According to r2SCAN + SOC, tetragonal CuGa2AsS2 in I-4m2, No. 119 (remark: The undoped crystal's own electrons and holes change the coefficient by 10 μV/K or more up to 10¹⁹ per cm³ at 600 K and up to 10¹⁹ at 900 K, and the second set's often at heavier doping and lower temperature too. Those values, of which some even have their sign reversed, hang on the gap, and on giving electrons and holes the same relaxation time. r2SCAN usually makes a gap too narrow. HSE06 gives these bands a gap of 1.14 eV) has an intrinsic a-axis conductivity normalised by the relaxation time τ at 300 K of 0.00086 ×10¹⁸ per Ω m s, an intrinsic a-axis conductivity normalised by the relaxation time τ at 600 K of 0.11 ×10¹⁸ per Ω m s, an intrinsic a-axis conductivity normalised by the relaxation time τ at 900 K of 0.70 ×10¹⁸ per Ω m s, an undoped conductivity σ along lattice vector c divided by scattering time τ at 300 K of 0.00067 ×10¹⁸ per Ω m s, an undoped conductivity σ along lattice vector c divided by scattering time τ at 600 K of 0.087 ×10¹⁸ per Ω m s and an undoped conductivity σ along lattice vector c divided by scattering time τ at 900 K of 0.53 ×10¹⁸ per Ω m s.
According to HSE06 + SOC, monoclinic AuGeP in C2, No. 5 has an undoped Seebeck coefficient along the best-conducting direction at 300 K of 284 μV K⁻¹, an undoped Seebeck coefficient along the best-conducting direction at 600 K of 143 μV K⁻¹, an undoped Seebeck coefficient along the best-conducting direction at 900 K of 93 μV K⁻¹, a thermopower S at 300 K (undoped, direction of second-highest electrical conductivity) of -790 μV K⁻¹, a thermopower S at 600 K (undoped, direction of second-highest electrical conductivity) of -406 μV K⁻¹ and a thermopower S at 900 K (undoped, direction of second-highest electrical conductivity) of -265 μV K⁻¹.
At the r2SCAN level, Sr2SnO2Se2 in C2/m (at 300 K) shows a cubic anharmonic force as a percentage of the harmonic force at classical thermal displacements of 18, a 100 × τ_4ph⁻¹/τ_total⁻¹ for heat-carrying modes of 11 and a coherence contribution to lattice thermal conductivity in percent of 4.
According to r2SCAN+rVV10, In3TeSe3 in R-3 (at 300 K) has a 50% thermal conductivity accumulation frequency of 24 cm-1 and a 90% thermal conductivity accumulation frequency of 61 cm-1.
At the r2SCAN level, tetragonal calcium silver titanium sulfide CaAg2TiS4 in I-42m, No. 121 shows a mean LO phonon frequency ωLO of 35 meV.
At the r2SCAN level, cubic radium magnesium molybdenum oxide Ra2MgMoO6 in Fm-3m, No. 225 shows a phonon free energy at 50 K of 57 meV atom⁻¹, a phonon free energy at 100 K of 55 meV atom⁻¹, a phonon free energy at 200 K of 44 meV atom⁻¹, a phonon free energy at 298 K of 24 meV atom⁻¹, a phonon free energy at 600 K of -73 meV atom⁻¹ and a phonon free energy at 1000 K of -259 meV atom⁻¹.
According to HSE06 + SOC, hole transport in triclinic bismuth tantalum oxide Bi3TaO7 in P-1, No. 2 has a thermopower at 900 K for a doping level of 1e+18 cm⁻³ of 735 μV K⁻¹, a thermopower at 900 K for a doping level of 1e+19 cm⁻³ of 537 μV K⁻¹, a thermopower at 900 K for a doping level of 1e+20 cm⁻³ of 339 μV K⁻¹ and a thermopower at 900 K for a doping level of 1e+21 cm⁻³ of 145 μV K⁻¹.
At the r2SCAN level, YZnF5 in C2/c shows a specific heat capacity at constant volume cV (T = 298 K) of 0.607 J/(g K).
At the HSE06 + SOC level, hexagonal intermetallic CaAgBi in P63mc, No. 186 shows an intrinsic a-axis conductivity normalised by the relaxation time τ at 300 K of 13 ×10¹⁸ per Ω m s, an intrinsic a-axis conductivity normalised by the relaxation time τ at 600 K of 16 ×10¹⁸ per Ω m s, an intrinsic a-axis conductivity normalised by the relaxation time τ at 900 K of 19 ×10¹⁸ per Ω m s, an undoped conductivity σ along lattice vector c divided by scattering time τ at 300 K of 7.7 ×10¹⁸ per Ω m s, an undoped conductivity σ along lattice vector c divided by scattering time τ at 600 K of 9.1 ×10¹⁸ per Ω m s and an undoped conductivity σ along lattice vector c divided by scattering time τ at 900 K of 11 ×10¹⁸ per Ω m s.
At the r2SCAN + SOC level, n-type carriers in monoclinic HfZrTiNi2Pd2As4 in Pm, No. 6 (remark: The undoped crystal's own electrons and holes change the coefficient by 10 μV/K or more up to 10²⁰ per cm³ at 300 K, up to 10²¹ at 600 K and up to 10²¹ at 900 K, and the second set's often at heavier doping and lower temperature too. Those values hang on the overlap, and on giving electrons and holes the same relaxation time. r2SCAN can close a real gap. HSE06 gives these bands no gap) shows a thermopower at 300 K for a doping level of 1e+18 cm⁻³ of 0 μV K⁻¹, a thermopower at 300 K for a doping level of 1e+19 cm⁻³ of -1 μV K⁻¹, a thermopower at 300 K for a doping level of 1e+20 cm⁻³ of -13 μV K⁻¹ and a thermopower at 300 K for a doping level of 1e+21 cm⁻³ of -64 μV K⁻¹.
According to r2SCAN+rVV10, orthorhombic InAsS3 in Pnma, No. 62 (temperature: 300 K) has a phonon frequency below which 50% of the heat is carried for a grain size of 100 nm of 47 cm-1 and a phonon frequency below which 90% of the heat is carried for a grain size of 100 nm of 137 cm-1.
According to r2SCAN, Li2B10H10 in P6422 (remark: signs depend on the cell's orientation) has an ionic Pockels coefficient r41 of 0.03 pm/V.